| Formula | Space group | System | lab value | Method | Result |
|---|---|---|---|---|---|
| Th7Al3 | P63mc | non-spin-polarized | - | DFT-r2SCAN | density ρ 9.51 g/cc; cohesive energy per atom 5.35 eV per atom; electronic density of states at the Fermi level N(EF) 1.168 per eV per atom |
| Co3Fe6Ga3O16 | Pm | - | - | r2SCAN+U | density ρ 5.52 g/cc; E_hull (compound itself excluded from the hull) 14 meV atom⁻¹ |
| Cs2CrSe2 | Cmcm | - | - | DFT-PBE | density ρ 4.24 g/cc; E_hull (compound itself excluded from the hull) 104 meV atom⁻¹; cohesive energy per atom 2.94 eV per atom |
| K2P4S11 | P1 | - | - | r2SCAN+rVV10 | density ρ 2.26 g/cc; E_hull (compound itself excluded from the hull) 15 meV atom⁻¹; cohesive energy per atom 3.46 eV per atom |
| Na3WN3 | Aem2 | - | - | DFT-r2SCAN | density ρ 4.53 g/cc; cohesive energy per atom 4.23 eV per atom |
| Rb2NaVO4 | P-421m | - | - | DFT-r2SCAN | density ρ 3.33 g/cc; E_hull (compound itself excluded from the hull) 58 meV atom⁻¹; cohesive energy per atom 4.64 eV per atom |
| KLa2Pt3As3 | P-6m2 | - | - | DFT-r2SCAN | density ρ 8.69 g/cc |
| NaRu2P2 | I4/mmm | non-spin-polarized | - | DFT-r2SCAN | density ρ 6.15 g/cc; cohesive energy per atom 4.79 eV per atom; electronic density of states at the Fermi level N(EF) 0.47 per eV per atom |
| Y6CoTe2 | Amm2 | non-spin-polarized | - | DFT-r2SCAN | density ρ 5.85 g/cc; cohesive energy per atom 4.48 eV per atom; electronic density of states at the Fermi level N(EF) 1.10 per eV per atom |
| RbK3Cl4 | Im-3m | - | K0.75Rb0.25Cl (alloy, rock salt, Fm-3m): density = 2.218 g/cm³ (300 K, X-ray density) | r2SCAN+rVV10 | density ρ 2.65 g/cc; E_hull (compound itself excluded from the hull) 29 meV atom⁻¹; cohesive energy per atom 3.36 eV per atom |
| Li3La3Sb4 | I-43d | - | - | r2SCAN+rVV10 | density ρ 6.12 g/cc; E_hull (compound itself excluded from the hull) 176 meV atom⁻¹; cohesive energy per atom 3.92 eV per atom |
| KCdP | P-6m2 | - | - | DFT-r2SCAN | density ρ 3.58 g/cc; E_hull (compound itself excluded from the hull) 18 meV atom⁻¹; cohesive energy per atom 2.23 eV per atom |
| MgMn4CoNi4 | R-3m | - | - | DFT-r2SCAN | density ρ 7.19 g/cc; E_hull (compound itself excluded from the hull) -18 meV atom⁻¹; cohesive energy per atom 4.06 eV per atom; electronic density of states at the Fermi level N(EF) 0.14 per eV per atom |
| BaNb7O9 | P4/mmm | - | - | DFT-PBE | density ρ 6.95 g/cc; E_hull (compound itself excluded from the hull) -1 meV atom⁻¹; cohesive energy per atom 6.93 eV per atom; electronic density of states at the Fermi level N(EF) 0.27 per eV per atom |
| YGeSi | Cmcm | - | - | DFT-r2SCAN | density ρ 5.02 g/cc; E_hull (compound itself excluded from the hull) 65 meV atom⁻¹; cohesive energy per atom 4.83 eV per atom; electronic density of states at the Fermi level N(EF) 0.41 per eV per atom |
| GdMg4Tl3 | P4/mmm | - | - | DFT-r2SCAN | density ρ 7.29 g/cc; cohesive energy per atom 2.24 eV per atom; electronic density of states at the Fermi level N(EF) 0.31 per eV per atom |